| Formula | Symmetry | System | Theory | Remark | Highest phonon wavenumber at q = 0 (without LO–TO splitting) [cm^-1] |
|---|---|---|---|---|---|
| cubic Fe3Sn | #221 | - | PET-OMat-S (machine-learned potential) | without LO-TO splitting | 253 |
| NaMgAs | P4/nmm | -1% uniaxial strain along [100] | r²SCAN | without LO-TO splitting | 318 |